Simulation summary

Compound, Space group, Theory, Remark, Formation energy referenced to the P3m1 phases of InGa3SeS3 and AlGa3SeS3 [meV/atom]
Al2InGa9Se3S9, P31m, DFT (LDA), doubtful: it includes the strain energy of another functional's geometry, -7.757